Compound & Symmetry & Case & Functional & Remark & Principal ²⁹Si hyperfine value (smallest in size) [MHz] & Principal ²⁹Si hyperfine value (middle in size) [MHz] & Principal ²⁹Si hyperfine value (largest in size) [MHz] \\
\hline
silicon & - & Au-Fe pair (Au_Si–Feᵢ), charge -1, spin 2, about Cs symmetry, nucleus: Si with 3 Si at 2.33 to 2.34 Å, 1 Au at 2.41 Å and 1 Fe at 2.88 Å, 2.88 Å from the atom with the most spin & DFT-HSE06 & the ground state is unsure; the isotropic part lacks core polarization & -10.3 & -11.0 & -12.7 \\
β-Si3N4 & P63/m & Hf on Si's site next to Si on N's site, charge 0, spin 1/2, on the N site with 3 Si at a mean 1.74 Å, about C1 symmetry, nucleus: Si with 3 N at 1.71 to 1.88 Å and 1 Si at 2.34 Å, 2.34 Å from the atom with the most spin & DFT-HSE06 & the isotropic part lacks core polarization & 6.13 & 14.2 & -15.9 \\
4H-silicon carbide & P6₃mc, #186 & complex formed by Cl at the C position and vanadium at the Si position, 4H polytype, charge +1, spin 3/2, on the quasi-cubic site of C and the quasi-cubic site of Si, about Cs symmetry, nucleus: Si with 4 C at 1.85 to 1.93 Å, 2.69 Å from the atom with the most spin & DFT-HSE06 & the isotropic part lacks core polarization & -10.4 & -10.9 & -12.1 \\